First-principles data

We ran ωB97M-V//ωB97X-D3(BJ) on gaseous AsH3 (name: arsine) and found that its As 4p contribution to the orbital from which the electron is removed in vertical ionisation is 71 %, its As 4s contribution to the orbital from which the electron is removed in vertical ionisation is 15 %, its H 1s contribution to the orbital from which the electron is removed in vertical ionisation is 13 % and its hole-orbital RMS radius (vertical ionisation) is 1.5 Å.

We ran ωB97M-V//ωB97X-D3(BJ) on gaseous As(OMe)2 (name: dimethoxoarsenic) and found that its As 4p contribution to the orbital from which the electron is removed in vertical ionisation is 80 %, its O 2p contribution to the orbital from which the electron is removed in vertical ionisation is 14 % and its hole-orbital RMS radius (vertical ionisation) is 1.6 Å.

When gaseous As(SiH3)2 (name: bis(silyl)arsenic) is calculated with ωB97M-V//ωB97X-D3(BJ), the As 4p contribution to the orbital from which the electron is removed in vertical ionisation is 88 %, the H 1s contribution to the orbital from which the electron is removed in vertical ionisation is 10 % and the hole-orbital RMS radius (vertical ionisation) is 1.7 Å.

We ran ωB97M-V//ωB97X-D3(BJ) on gaseous AsS (name: arsenic monosulfide) and found that its As 4p contribution to the orbital from which the electron is removed in vertical ionisation is 65 %, its S 3p contribution to the orbital from which the electron is removed in vertical ionisation is 34 % and its hole-orbital RMS radius (vertical ionisation) is 1.8 Å.